According to r2SCAN, K2GeF6 [P63mc] has a r2SCAN electronic dielectric constant of 1.99.
At the HSE06 level, sodium lead lanthanum selenide (NaPb2LaSe4) [I4/mmm] shows a formation energy per atom of -1.3 eV/atom.
According to r²SCAN+rVV10 with independent particles and HSE06's gap, at long wavelengths, monoclinic sodium metathioantimonite (gap: HSE06, wavelength: 589, thickness: 500) has a long-wavelength refractive index (IPA) of 2.79 and a Δn(ω→0) in the IPA of 0.403.
At the r2SCAN level, potassium lithium iodide (KLiI2) [Pna21] shows a formation energy per atom of -1.5 eV/atom.